First-principles data

HSE06 gives Cd3Zn2Se3STe [No. 8] a mean distance from Se to its 4 nearest neighbours of 2.568 Å and a mean distance from S to its 4 nearest neighbours of 2.511 Å.
r2SCAN gives Cd2SeO [No. 8] a mean distance from Se to its 4 nearest neighbours of 2.676 Å and a mean distance from O to its 4 nearest neighbours of 2.279 Å.
r2SCAN gives Cd4Hg2S3Se3 [Cm] a mean distance from Se to its 4 nearest neighbours of 2.651 Å.
r2SCAN predicts that Cs4Na2Li2Te3Se [No. 42] has a mean distance from Se to its 4 nearest neighbours of 2.858 Å.
HSE06 predicts that Ag2Ga2SeSTe2 [No. 5] has a mean distance from Se to its 4 nearest neighbours of 2.600 Å and a mean distance from S to its 4 nearest neighbours of 2.463 Å.
PBEsol gives Ag4Hg2Si2Te5Se3 [P1] a mean distance from Se to its 4 nearest neighbours of 2.593 Å.
r2SCAN predicts that Ag2Al2Se3S [No. 5] has a mean distance from Se to its 4 nearest neighbours of 2.533 Å and a mean distance from S to its 4 nearest neighbours of 2.405 Å.
r2SCAN predicts that Cu2ZnGeSeS3 [No. 8] has a mean distance from Se to its 4 nearest neighbours of 2.417 Å and a mean distance from S to its 4 nearest neighbours of 2.294 Å.
r2SCAN predicts that CdHgSeS [No. 9] has a mean distance from Se to its 4 nearest neighbours of 2.662 Å and a mean distance from S to its 4 nearest neighbours of 2.561 Å.
r2SCAN predicts that Ag2SnSTeSe [No. 9] has a mean distance from Se to its 4 nearest neighbours of 2.632 Å and a mean distance from Te to its 4 nearest neighbours of 2.775 Å.
HSE06 predicts that ordered BeSe0.25S0.75 [No. 38] has a mean distance from Se to its 4 nearest neighbours of 2.199 Å.